According to DFT-PBEsol, the neutral hafnium vacancy (site 5 of 5) in Hf₁₂TiAl₃ in P4/mmm, tetragonal (32-atom supercell) has a density of states within about 0.4 eV of the Fermi level of 1.008 states/eV per atom.
At the DFT-PBEsol level, gallium at the silicon position in Y₂Fe₂CSi₂ in C2/m, monoclinic (1-in-8 replacement) shows a density of states within about 0.4 eV of the Fermi level of 0.480 states/eV per atom.
According to DFT (LDA), TaS2 in R-3m has a density of states within about 0.4 eV of the Fermi level of 0.477 states/eV per atom.
At the TM level, Pt substituting for Ag (site 2 of 4) in Ag7Cu2 in P-3m1 (1 in 28) shows a density of states within about 0.4 eV of the Fermi level of 0.277 states/eV per atom.
At the AM05 level, Ru substituting for Rh in Rh2Pd in I4/mmm (1 in 18) shows a density of states within about 0.4 eV of the Fermi level of 1.591 states/eV per atom.
According to SCAN+rVV10, cobalt at the palladium position (site 1 of 4) in Pd₁₃Al₉ in P3̄m1, trigonal (1-in-26 replacement) has a density of states within about 0.4 eV of the Fermi level of 0.359 states/eV per atom, a spin polarisation near the Fermi level of -19.15 %, a net spin moment of the cell of 2.192 μB and a largest spin moment on one atom of 2.139 μB.
According to MS-B86bl, nickel at the silicon position in Ir₂Si in Pnma, orthorhombic (1-in-8 replacement) has a density of states within about 0.4 eV of the Fermi level of 0.574 states/eV per atom.
According to DFT-PBEsol, niobium at the titanium position (15-fold site) in Ti₃Pt₂Si₃ in Cmcm, orthorhombic (1-in-18 replacement) has a density of states within about 0.4 eV of the Fermi level of 0.570 states/eV per atom.
At the SG4 level, Y₈SbAs₃Te₄ in R3̄m, rhombohedral shows a density of states within about 0.4 eV of the Fermi level of 0.374 states/eV per atom.
According to HSE12s, a neutral Y vacancy (next to 7 Ga and 1 Zn) in Y3ZnGa2 in P-3m1 (36-atom cell) has a density of states within about 0.4 eV of the Fermi level of 0.494 states/eV per atom.
According to DFT (r2SCAN), a neutral aluminum-on-chromium antisite defect in ZrCr₂Al₄ in I4/mmm, tetragonal (28-atom supercell) has a density of states within about 0.4 eV of the Fermi level of 0.623 states/eV per atom.
According to HSE12s, the neutral nitrogen vacancy in Ca₄Pd₂N in I4/mmm, tetragonal (35-atom supercell) has a density of states within about 0.4 eV of the Fermi level of 0.402 states/eV per atom.
According to SG4, Ba₂Pt₈As in Cm, monoclinic has a density of states within about 0.4 eV of the Fermi level of 0.536 states/eV per atom.
According to AM05, Ge substituting for In (11-fold site) in SrAg6In4 in P3 (1 in 12) has a density of states within about 0.4 eV of the Fermi level of 0.372 states/eV per atom.
At the OFR2 level, niobium at the molybdenum position in MoPt₂Cu in P4/mmm, tetragonal (1-in-8 replacement) shows a density of states within about 0.4 eV of the Fermi level of 0.606 states/eV per atom.
According to SOGGA, the neutral gallium vacancy in YbGa₂Al₂ in I4/mmm, tetragonal (25-atom supercell) has a density of states within about 0.4 eV of the Fermi level of 0.301 states/eV per atom.
According to hybrid DFT (HSE06), I substituting for Te (site 2 of 3) in PtPd2Te6 in P-3m1 (1 in 24) has a density of states within about 0.4 eV of the Fermi level of 0.376 states/eV per atom.
At the DFT-PBEsol level, Al₄NP₂Sb in Pmm2, orthorhombic shows a density of states within about 0.4 eV of the Fermi level of 0.133 states/eV per atom.
According to r²SCAN+SOC, the neutral germanium vacancy (4-fold site) in ordered LaRh₂Ge₁.₅Si₀.₅ in P4̄m2, tetragonal (40-atom supercell) has a density of states within about 0.4 eV of the Fermi level of 0.553 states/eV per atom.
At the hybrid DFT (HSE06) level, AlB2-type YB2 in P6/mmm shows a density of states within about 0.4 eV of the Fermi level of 0.242 states/eV per atom.
At the r²SCAN+rVV10 level, chlorine at the selenium position in VSnS₃Se in Ima2, orthorhombic (25% Cl-doped) shows a density of states within about 0.4 eV of the Fermi level of 0.365 states/eV per atom, a spin polarisation near the Fermi level of 77.15 %, a net spin moment of the cell of 5.002 μB and a largest spin moment on one atom of 1.492 μB.
According to hybrid DFT (HSE06), a neutral Ti vacancy (next to 2 C and 4 N) in Ti3NbC2N2 in Cmmm (32-atom cell) has a density of states within about 0.4 eV of the Fermi level of 0.230 states/eV per atom.
At the DFT-PBEsol level, phosphorus at the oxygen position (site 1 of 3) in YIrO₅ in C2/c, monoclinic (1-in-20 replacement) shows a density of states within about 0.4 eV of the Fermi level of 0.642 states/eV per atom.
According to optPBE-vdW, La₃MnRu₅Sb₆ in P2, monoclinic (pair in the far arrangement) has a density of states within about 0.4 eV of the Fermi level of 0.756 states/eV per atom, a spin polarisation near the Fermi level of -12.96 %, a net spin moment of the cell of 5.673 μB and a largest spin moment on one atom of 3.104 μB.
At the optB86b-vdW level, Y₂InN in R3̄m, rhombohedral shows a density of states within about 0.4 eV of the Fermi level of 0.559 states/eV per atom.
At the rev-vdW-DF2 level, Sc₂TaB₂ in C2/c, monoclinic shows a density of states within about 0.4 eV of the Fermi level of 0.775 states/eV per atom.
According to DFT-PBEsol, a neutral niobium-on-aluminum antisite defect (site 1 of 6) in Ta₂NbNi₃Al₆ in Cm, monoclinic (36-atom supercell) has a density of states within about 0.4 eV of the Fermi level of 0.631 states/eV per atom.
According to PBEsol+SOC, CoNiIr2 in P4/mmm has a density of states within about 0.4 eV of the Fermi level of 1.511 states/eV per atom, a largest spin moment on one atom of 1.096 μB and a largest orbital moment on one atom, in size of 0.111 μB.
At the hybrid DFT (HSE06) level, BaSrRhGe in R3m, rhombohedral shows a density of states within about 0.4 eV of the Fermi level of 0.778 states/eV per atom.
At the DFT-PBEsol level, a neutral Pt vacancy in RhPtCu2 in P4/mmm (32-atom cell) shows a density of states within about 0.4 eV of the Fermi level of 1.332 states/eV per atom.
According to revTPSS, the neutral germanium vacancy (site 6 of 13) in ordered Sn₀.₁₈₇₅Ge₀.₈₁₂₅ in Cm, monoclinic (48-atom supercell) has a density of states within about 0.4 eV of the Fermi level of 0.167 states/eV per atom.
According to rev-vdW-DF2, arsenic at the sulfur position (site 3 of 3) in TiPtS₃Te in P3m1, trigonal (8.33% As-doped) has a density of states within about 0.4 eV of the Fermi level of 0.502 states/eV per atom.